{"compound": "HgBiTeI", "space_group": "P3m1, No. 156", "method": "r²SCAN+rVV10", "Bi 6s orbital occupancy per atom": 2.0, "occupied Bi 6s band center relative to the valence band maximum [eV]": -10.65, "Bi 6p orbital occupancy per atom": 2.5, "Hg 5d orbital occupancy per atom": 10, "occupied Hg 5d band center relative to the valence band maximum [eV]": -5.10, "Te 5s orbital occupancy per atom": 1.9}
{"compound": "InAg2Y", "space_group": "P6_3/mmc, No. 194", "method": "r2SCAN", "Y 4d orbital occupancy per atom": 2.1, "occupied Y 4d band centre relative to EF [eV]": -2.22, "Ag 4d orbital occupancy per atom": 9.7, "occupied Ag 4d band centre relative to EF [eV]": -5.29, "In 5s orbital occupancy per atom": 1.3, "occupied In 5s band centre relative to EF [eV]": -5.95}
{"compound": "BaBiAlS4", "space_group": "P21/m", "method": "r²SCAN+rVV10", "S 3p orbital occupancy per atom": 4.9, "occupied S 3p band center relative to the valence band maximum [eV]": -1.86}
{"compound": "LaGdP2O8", "space_group": "I-4m2, No. 119", "method": "r2SCAN", "Gd 4f orbital occupancy per atom": 7.1, "occupied Gd 4f band center relative to the valence band maximum [eV]": -2.52, "P 3p orbital occupancy per atom": 1.0, "occupied P 3p band center relative to the valence band maximum [eV]": -4.85, "O 2p orbital occupancy per atom": 4.9, "occupied O 2p band center relative to the valence band maximum [eV]": -2.42}